Crystal, Space group, Method, Cell volume per atom [Å^3/atom]
AuSbF₂, C2, r2SCAN+rVV10, 17.6
CaPtOF₂, Pmm2, r2SCAN meta-GGA, 13.4